Calculated properties

## Y₆Cu₅Zn (space group Cmmm, no. 65)
r²SCAN results
reflectance at 450 nm: 36 %
reflectance at 550 nm: 38 %
reflectance at 633 nm: 45 %
reflectance at 650 nm: 49 %

## Sc₂Rh₂Au (space group P4/mbm, no. 127)
r²SCAN results
interband contribution to ε2 at 3 eV: 14
interband contribution to ε2 at 5 eV: 9.5

## SrPuO₂Br (space group P2₁/m, no. 11)
r²SCAN+U results
electric field gradient Vzz at Sr: 7.34 ×10²¹ V/m²
Sr-site field-gradient asymmetry parameter: 0.61
magnitude of e²qQ/h at the Sr site: 54.2 MHz
highest-frequency Sr NQR line: 8.75 MHz
electric field gradient Vzz at Br: 3.55 ×10²¹ V/m²
Br-site field-gradient asymmetry parameter: 0.18

## Nb₃Mo₃Si₂ (space group R32, no. 155)
r²SCAN results
interband contribution to ε2 at 0.5 eV: 63
interband contribution to ε2 at 0.75 eV: 62
interband contribution to ε2 at 1 eV: 66
interband contribution to ε2 at 1.25 eV: 54
interband contribution to ε2 at 1.5 eV: 36
interband contribution to ε2 at 2 eV: 32

## ErAu₄ (space group I4/m, no. 87)
r²SCAN results
interband ε2 averaged over 800–2500 nm: 24

## HgAsS2 (space group C2)
r²SCAN with spin–orbit coupling results
valence-band spin splitting Δv: 12 meV
spin-splitting energy ΔE (CB): 2 meV
k-linear conduction-band spin-splitting coefficient: 0.10 eV Å

## Mg(SH)I (space group P6₃mc, no. 186)
r²SCAN+rVV10 results
⟨q_Bader⟩(Mg): 1.69 e
⟨q_Bader⟩(H): 0.03 e
⟨q_Bader⟩(S): -0.92 e
⟨q_Bader⟩(I): -0.81 e

## Ba₄NTe (space group C2/c, no. 15)
r²SCAN+rVV10 results
⟨q_Bader⟩(Ba): 0.84 e
⟨q_Bader⟩(N): -1.84 e
⟨q_Bader⟩(Te): -1.51 e

## LaRhN (space group P4₂/mmc, no. 131)
r²SCAN results
product of resistivity and electron mean free path along the least favourable axis: 523 ×10⁻¹⁶ Ω m²

## Sr₂Zn₃In₄Sn (space group P-4m2, no. 115)
r²SCAN results
bare conduction-electron plasma energy Ep: 4.53 eV
lowest bare plasma energy over all polarisations: 2.11 eV
lowest plasmon excitation energy: 11.25 eV
localised surface plasmon Q factor (−ε1/ε2) for 633 nm light: 0.11
opaque-surface solar absorptance α_sol: 38 %
T_lum (film thickness 10 nm): 17 %

## MgIr₂O₆ (space group P4₂/mnm, no. 136)
HSE results
calculated smallest direct gap: 1.00 eV

## Ca₃ZnSc₃S₈ (space group R-3m, no. 166)
r²SCAN results
plasma frequency ωp: 2.44 eV
square root of the mean-square Fermi velocity: 4.53 ×10⁵ m/s
interconnect figure of merit ρλ: 37.6 ×10⁻¹⁶ Ω m²
minimum unscreened plasma frequency: 2.29 eV
highest plasma frequency ωp in any direction: 2.51 eV
resistivity × MFP along the best axis: 36.3 ×10⁻¹⁶ Ω m²

## Cs₄La₃USe₈ (space group R-3m, no. 166)
r²SCAN+rVV10 shifted to the HSE06 gap results
calculated absorption edge offset above Eg: 0.09 eV
lowest photon energy with direct absorption coefficient α_dir ≥ 10 μm⁻¹: 3.77 eV
direct contribution to the absorption coefficient at 589 nm: 5.2 per μm
theoretical maximum power conversion efficiency of a 0.5 μm thick solar cell from direct absorption: 29.2 %

## Ba₈Rh₃Ag (space group R-3m, no. 166)
r²SCAN+rVV10 results
remark: metallic, and in good metals electrons carry most of the heat
B/G: 2.06
vl: 2.05 km/s
vt: 1.11 km/s
average speed of sound: 1.24 km/s
T_Debye: 106 K
minimum lattice contribution to the thermal conductivity: 0.19 W/mK

## ordered AuI₀.₇₅Cl₀.₂₅ (space group Cmm2, no. 35)
HSE results
calculated electronic band gap: 2.1 eV

## CsPuVSe₄ (space group P2₁/m, no. 11)
r²SCAN+rVV10 results
electric field gradient Vzz at Cs: 4.56 ×10²¹ V/m²
Cs-site field-gradient asymmetry parameter: 0.98
magnitude of e²qQ/h at the Cs site: 0.378 MHz
highest-frequency Cs NQR line: 0.073 MHz
electric field gradient Vzz at V: -5.20 ×10²¹ V/m²
V-site field-gradient asymmetry parameter: 0.19